DFT results

Calculations on NdScGe [I4/mmm] with r2SCAN yield an enthalpy of formation of -0.8 eV/atom.